Computed values

crystal & symmetry & system & theory & formation energy [eV per atom] \\
\hline
TiNi$_2$Si$_2$Bi & No. 6 & - & DFT (r2SCAN) & -0.49 \\
Mg5CBi2 & I-4m2 & - & r²SCAN+rVV10 & -0.13 \\
MnCu4C2S2 & P-42m & - & r²SCAN+rVV10 & 0.00 \\
MnFe & No. 62 & - & DFT-PBEsol & -0.01 \\
AgIn$_2$AsS$_2$ & No. 119 & - & r²SCAN+rVV10 & -0.46 \\
PtVSbS$_6$ & No. 11 & - & r²SCAN+rVV10 & -0.58 \\
FePtSi2 & Pmc21 & - & DFT (r2SCAN) & -0.45 \\
Ca$_2$SnS$_4$ & No. 122 & spin-paired calculation & r²SCAN+rVV10 & -1.58 \\